DFT results

Within r2SCAN meta-GGA, Au3In4Sn (P4mm) is found to have a calculated density of 10.75 g/cm^3, a mean nearest-neighbor separation of 3.013 angstrom, a unit-cell edge length a of 3.562 angstrom, a lattice parameter c of 14.24 angstrom and a mean first-shell distance at the Au site of 3.132 angstrom.

Within DFT (PBEsol), Nb5Fe4Au (P4/mmm) is found to have a calculated density of 10.10 g/cm^3, a mean nearest-neighbor separation of 2.631 angstrom, a unit-cell edge length a of 2.962 angstrom, a lattice parameter c of 16.58 angstrom and a mean first-shell distance at the Nb site of 2.614 angstrom.